Calculated properties

Compound & Symmetry & Theory & Remark & Result \\
\hline
Co$_3$Si$_4$Ta$_2$ & P-3m1 & MACE-MPA-0 (machine-learned potential) & without LO-TO splitting & highest Γ-point phonon frequency 341 cm⁻¹ \\
In$_3$N$_5$Y$_2$ & R-3m & MACE-MPA-0 (machine-learned potential) & - & ΔE$_f$ -0.53 eV/atom \\